According to PBE+D2, a neutral As interstitial in B2AlAsSb2 (P3m1) (24-atom cell, from the pure elements) (remark: doubtful: it includes the strain energy of another functional's geometry) has an energy of formation of 3.57 eV.
At the MS2 level, Pb substituting for Mo in WMoGeSi3 (P4mm) (1 in 4) shows a DOS near EF (about ±0.4 eV) of 0.329 states/eV per atom.
According to DFT (LDA), a neutral V_Mo center (site 2 of 3) in MoSSe (Cm) (27-atom supercell, referenced to the pure elements) (remark: doubtful: it includes the strain energy of another functional's geometry) has an energy of formation of 6.90 eV.
At the DFT (r2SCAN) level, the (11-20) surface of Na3As-type Li3P (thickness t = 8.5 Å) shows an electron affinity of 2.80 eV.
At the PET-OMat-S (machine-learned potential) level, a neutral P-on-Al antisite in InGa3Al2P6 (P-4m2) (24-atom cell, from the pure elements) shows an energy of formation of 2.95 eV.
According to MS2, an In_Mg center (site 3 of 4) in Ca2Mg4AsBi3 (P3m1) (x_In = 25%) has a calculated E_LUMO − E_HOMO of 0.000 eV.
According to RPBE, the (110) surface of B2 CoAl (Pm-3m) (thickness t = 10.1 Å) (remark: doubtful: it includes the strain energy of another functional's geometry) has a surface energy of 1.96 J m⁻².
According to DFT-PBEsol, CdMgZn2Te4 (Pm) has a longitudinal wave velocity of the polycrystalline aggregate of 3.516 km/s, a shear sound speed (polycrystalline) of 1.772 km/s and a Debye temperature (elastic) of 188.8 K.
According to HSE06@PBE, an atomically thin sheet of BiSbSeTe2 (R3m) (1-layer) has a calculated direct band gap of 1.442 eV.
According to optB88-vdW, an atomically thin sheet of HfSn2S4Se2 (Cm) (1-layer) (remark: doubtful) has an electron affinity of 5.95 eV.
At the DFT-PBEsol level, the (001) surface of Ti2C (Fd-3m) (thickness t = 4.3 Å) shows an electron affinity of 3.83 eV.
At the optB88-vdW level, a (100) surface slab of Cu3Sb (roughly 9 Å in thickness, outermost Cu sites occupied by Ag) shows an electron work function of 4.63 eV.
According to r2SCAN+D3(BJ), a neutral V_Te center (site 1 of 4) in monoclinic MoTe2 (24-atom supercell) has a DOS near EF (about ±0.4 eV) of 0.370 states/eV per atom.
According to DFT-PBE, the (010) surface of YScIn2N4 (Cm) (thickness t = 6.6 Å) has an electron affinity of 3.74 eV.
At the vdW-DF-C09 level, Mg substituting for Ag in Pt2AgZn (Pmmm) (under +1% of biaxial strain in the (100) plane ({100} on the underlying tetragonal axes), 1 in 8) shows a DOS near EF (about ±0.4 eV) of 0.345 states/eV per atom.
According to PBEsol+SOC, a (110) film of HfRu (about 11 Å thick, with Be for the outermost Hf) has an electron work function of 4.46 eV.